DFT (r2SCAN) gives AgMgGaTe<sub>3</sub> (Cm, no. 8) a bulk modulus of 42 GPa.
DFT (r2SCAN) predicts that V<sub>3</sub>Mo<sub>2</sub>Ru (Cmmm, no. 65) has a bulk modulus of 251 GPa.
DFT (PBEsol) gives VCrC (P2<sub>1</sub>2<sub>1</sub>2, no. 18) a bulk modulus of 286 GPa.
DFT (r2SCAN) predicts that Cr<sub>3</sub>CAs (Cmcm, no. 63) has a bulk modulus of 111 GPa.